At the r2SCAN+rVV10//rev-vdW-DF2 level, TaI5* scission to TaI4* + I* on Si-terminated TaSi2 (10-12) precovered by 6.5 I nm⁻² (1.53 nm² cell) (remark: the same calculation in rev-vdW-DF2 missed its lab check on clean surfaces' barriers; the surface itself rearranges; the search may have missed a lower arrangement of the layer; the barrier may be too low, as DFT didn't follow the whole path) shows an energy of the transition state relative to the gas-phase reactant of 0.57 eV.
At the r2SCAN+rVV10 level, the band of the symmetric Al-C stretch of CH3 bonded to Al (mixed with the rock of CH3 bonded to Al; one mode per cell) at the reacting site before the step O-H* + O-AlMe2* → (O)2AlMe* + CH4 (earlier: AlMe3 monomer binds at O-H and loses Me as CH4) on amorphous InGaZnO4 with a surface OH density of 6.9 nm⁻² (1.2 nm² cell) (remark: one small patch, and a learned potential made the glass) shows a mean length of the stretching bonds of 1.966 Å.
According to rev-vdW-DF2, the transition state for diffusion of O into the stepped Ru(10-15) surface (the most weakly bound atom of an adsorbed layer of 14.8 O atoms/nm² (15 per cell), with the others left on the surface, between its most stable site on the surface and that up to 2.15 Å deep) (remark: the highest saddle may be that of a move along the surface) has a largest displacement of a host atom (in the cell, from all its O atoms together) of 1.51 Å and a strain energy of the host lattice (in the cell, from all its O atoms together) of 4.58 eV.
At the HISS level, In on Hf's site near the interface of amorphous HfO2 on amorphous InGa3Zn2O8 (2.2 Å into the amorphous HfO2 from interface 2, at a site bonded to 6 O) (remark: one site in one model; a metastable level in HSE06; the same calculation in HSE06 missed its lab check) shows a transition level above valence band of amorphous InGa3Zn2O8 (0/-1) of 1.43 eV.